Computed values

Compound; Symmetry; System; Theory; Remark; Result
B20 nickel monosilicide; P2₁3, cubic; substitutional hafnium on the nickel site, 1 in 16; r2SCAN+rVV10; -; average DOS within approximately ±0.4 eV of the Fermi level 0.314 states/eV per atom
ZrWMo2S8; P-6m2; Fe substituting for Mo, 1 in 6; OFR2; -; "average DOS within approximately ±0.4 eV of the Fermi level 0.247 states/eV per atom; spin polarization near EF 28.48 %; total spin magnetic moment of the cell 1.936 μ_B; highest spin moment of any atom 1.315 μ_B"
Ta₄CoSi; P4/mcc, tetragonal; neutral tantalum vacancy, 24-atom cell; r2SCAN-L; -; average DOS within approximately ±0.4 eV of the Fermi level 0.780 states/eV per atom
Ga2AlN2As; Pm; neutral N vacancy (site 1 of 4), 24-atom cell; HSE06 hybrid DFT; -; average DOS within approximately ±0.4 eV of the Fermi level 0.143 states/eV per atom
Ti₆Sn₂Pt; P6̄2m, hexagonal; -; optB86b-vdW; -; average DOS within approximately ±0.4 eV of the Fermi level 1.094 states/eV per atom
Hf₃TaS₄Se₄; Cm, monoclinic; neutral selenium vacancy (site 4 of 4), 24-atom cell; rev-vdW-DF2; -; average DOS within approximately ±0.4 eV of the Fermi level 0.465 states/eV per atom
Ca₂AuCu₃Ge₄; P4̄m2, tetragonal; substitutional platinum on the gold site, 1 in 4; r2SCAN meta-GGA; -; average DOS within approximately ±0.4 eV of the Fermi level 0.362 states/eV per atom
Ti₉NbZn₂; P4/mmm, tetragonal; -; SG4; -; average DOS within approximately ±0.4 eV of the Fermi level 1.347 states/eV per atom
BaLaTi₂O₅; P4/mmm, tetragonal; neutral native lanthanum interstitial, 36-atom cell; r2SCAN meta-GGA; -; average DOS within approximately ±0.4 eV of the Fermi level 0.368 states/eV per atom
beta-Ti₃Au; Pm3̄n, cubic; substitutional arsenic on the gold site, 1 in 8; HSE06 hybrid DFT; -; average DOS within approximately ±0.4 eV of the Fermi level 0.562 states/eV per atom
PtPdGe₄; R3̄m, rhombohedral; -; vdW-DF-cx; -; average DOS within approximately ±0.4 eV of the Fermi level 0.423 states/eV per atom
RhNiSi₂; P4mm, tetragonal; substitutional copper on the nickel site, 1 in 8; HSE03; -; average DOS within approximately ±0.4 eV of the Fermi level 0.240 states/eV per atom
VPt₂Se₄Te₂; C2/m, monoclinic; neutral antisite vanadium on the tellurium sublattice, 27-atom cell; r2SCAN+D3(BJ)-ATM; -; "average DOS within approximately ±0.4 eV of the Fermi level 0.399 states/eV per atom; spin polarization near EF 47.52 %; total spin magnetic moment of the cell 7.33 μ_B; highest spin moment of any atom 2.060 μ_B"
TiCo₃; I4/mmm, tetragonal; -; DFT (PBEsol); -; "average DOS within approximately ±0.4 eV of the Fermi level 1.298 states/eV per atom; spin polarization near EF -43.63 %; highest spin moment of any atom 1.173 μ_B"
Sr₂Ir₅Ge₄; Fmmm, orthorhombic; neutral iridium vacancy (site 2 of 3), 33-atom cell; HISS; -; average DOS within approximately ±0.4 eV of the Fermi level 0.299 states/eV per atom
Pd3AuP8; R-3; neutral B interstitial, 24-atom cell; r2SCAN meta-GGA; -; average DOS within approximately ±0.4 eV of the Fermi level 0.336 states/eV per atom
TiIr₂Ga; I4/mmm, tetragonal; neutral boron interstitial, 32-atom cell; r2SCAN-L; -; average DOS within approximately ±0.4 eV of the Fermi level 0.292 states/eV per atom
Co2FeAl; Fm-3m; Ge substituting for Co, 1 in 16; HSE06 hybrid DFT; -; "average DOS within approximately ±0.4 eV of the Fermi level 0.156 states/eV per atom; spin polarization near EF 43.64 %; total spin magnetic moment of the cell 45 μ_B; highest spin moment of any atom 3.268 μ_B"
Sr5Ca2; C2/m; neutral Ca vacancy, 28-atom cell; HSE06 hybrid DFT; -; average DOS within approximately ±0.4 eV of the Fermi level 1.028 states/eV per atom
NbAu₂; Cmmm, orthorhombic; -; HSE06 hybrid DFT; -; average DOS within approximately ±0.4 eV of the Fermi level 0.251 states/eV per atom
Al4Hf2ZrC6; R-3m; -; HSE06 hybrid DFT; -; average DOS within approximately ±0.4 eV of the Fermi level 0.090 states/eV per atom
B1 indium arsenide; -; neutral indium vacancy, 32-atom cell; r2SCAN meta-GGA; -; average DOS within approximately ±0.4 eV of the Fermi level 0.533 states/eV per atom
Zr₃MoRh₂; P4/mmm, tetragonal; -; DFT (PBEsol); -; average DOS within approximately ±0.4 eV of the Fermi level 0.691 states/eV per atom
Y6NiIn2; P-62m; neutral Y interstitial, 27-atom cell; DFT-LDA; -; average DOS within approximately ±0.4 eV of the Fermi level 1.244 states/eV per atom
AlB2-type yttrium diboride; -; substitutional gallium on the boron site, 1 in 16; DFT (PBEsol); -; average DOS within approximately ±0.4 eV of the Fermi level 0.351 states/eV per atom
HfNb₂VC₄; I4/mmm, tetragonal; neutral hafnium vacancy, 32-atom cell; TASK; -; average DOS within approximately ±0.4 eV of the Fermi level 0.321 states/eV per atom
Ti₃C₂O; C2/m, monoclinic; neutral titanium vacancy (site 1 of 2), 36-atom cell; r2SCAN meta-GGA; -; average DOS within approximately ±0.4 eV of the Fermi level 0.285 states/eV per atom
Mg₂NiAl₃; P6₃/mmc, hexagonal; neutral aluminum vacancy, 36-atom cell; HSE12; -; average DOS within approximately ±0.4 eV of the Fermi level 0.248 states/eV per atom
Sc3CoAg2; Cmmm; -; DFT (PBEsol); -; average DOS within approximately ±0.4 eV of the Fermi level 0.779 states/eV per atom
Sc2Zn2Sn; C2/m; -; SCAN; -; average DOS within approximately ±0.4 eV of the Fermi level 0.660 states/eV per atom
NbMo₃; Fm3̄m, cubic; substitutional manganese on the molybdenum site (next to 8 Mo), 16.7% Mn; DFT (PBEsol); doubtful: the average over energy may be far from the value at the Fermi level itself, and can even change the other way; average DOS within approximately ±0.4 eV of the Fermi level 0.698 states/eV per atom
TaNi₃; P6₃/mmc, hexagonal; neutral antisite tantalum on the nickel sublattice, 24-atom cell; r2SCAN meta-GGA; -; average DOS within approximately ±0.4 eV of the Fermi level 0.583 states/eV per atom